Computed values

InGaSb2 (P3m1, trigonal)
functional: r2SCAN+D3(BJ)
remark: doubtful
arithmetic mean of the Voigt and Reuss shear moduli: 26.15 GPa
E_VRH: 66.60 GPa
elastic constant C11: 85.26 GPa
elastic constant C12: 34.88 GPa
elastic constant C13: 23.53 GPa
elastic constant C33: 107.5 GPa

Al2NP (P3m1, trigonal)
functional: optB88-vdW
incompressibility: 110 GPa

Pb2ZnV2O8 (Cmce, orthorhombic)
functional: PBE+U
mean atomic volume: 15.8 Å³ per atom

CoIrPAs (Pmm2, orthorhombic)
functional: DFT-PBEsol
enthalpy of formation: -0.29 eV/atom

WMo2GeSi5 (Cm)
functional: MACE-MPA-0 (machine-learned potential)
arithmetic mean of the Voigt and Reuss shear moduli: 175.1 GPa
E_VRH: 425.7 GPa
Voigt-Reuss-Hill Poisson ratio ν_VRH: 0.216
longitudinal sound speed in the polycrystalline material: 7.838 km/s
shear sound speed (polycrystalline): 4.719 km/s
Θ_D (elastic): 647.5 K

YbSi (Cmcm, orthorhombic), +1.6% strain applied along the [100] axis
functional: DFT-r2SCAN
remark: 4f levels left out
theoretical band gap E_g: 0.00 eV

covellite copper(II) sulphide, +3.6% strain applied along the [0001] axis
functional: DFT-PBEsol
mean density of states in a window of roughly ±0.4 eV centred on E_F: 0.313 states/eV per atom

LiZn2 (P6/mmm, hexagonal)
functional: DFT-PBEsol
mean density of states in a window of roughly ±0.2 eV centred on E_F: 0.256 states/eV per atom
average electron speed at the Fermi level: 10.37 10⁵ m/s

Al5PAs4 (R3m, rhombohedral)
functional: DFT-HSE06
theoretical band gap E_g: 2.07 eV

LaAlInN3 (P3m1, trigonal)
functional: PET-MAD-S 1.6 (machine-learned potential)
enthalpy of formation: -0.71 eV/atom

WSnSe4, nanosheet
functional: HSE03
theoretical band gap E_g: 0.00 eV

InGa3Te2Se2 (P3m1)
functional: SevenNet-0+D3(BJ) (machine-learned potential)
elastic constant C44: 5.42 GPa

MgZrTiO5 (Amm2, orthorhombic), [100], [010] shear strain component = +1.5%
functional: DFT-HSE06
theoretical band gap E_g: 4.73 eV

monoclinic tungstia (P2_1/c, monoclinic), +1.6% equibiaxial strain in (001)
functional: DFT-PBEsol
longest center-to-vertex distance in the W coordination polyhedron: 2.090 Å
ε_⊥ (normal to the (001) plane): -1.321 %

PtSbSe3 (C2/m, monoclinic)
functional: DFT-PBEsol
mean density of states in a window of roughly ±0.2 eV centred on E_F: 0.433 states/eV per atom

Fe2SnSi (P-6m2, hexagonal), pressurized to 6 GPa
functional: CHGNet 0.3.0 (machine-learned potential)
mean atomic volume: 14.4 Å³ per atom